bare Pt(111), one impact of a neutral 4 eV Xe atom, incident at 45° from the normal, on a line that passes 1.61 Å from Pt at the top and 0.84 Å from Pt at the top, slab at 0 K / r2SCAN molecular dynamics (remark: one trajectory, not a mean) / reflected Xe kinetic energy 2.72 eV / percentage of initial kinetic energy retained by the reflected xenon 68.1 % / outgoing angle of the reflected xenon atom with respect to the surface normal 63 ° / scattering angle of reflected Xe relative to the incident direction 72 °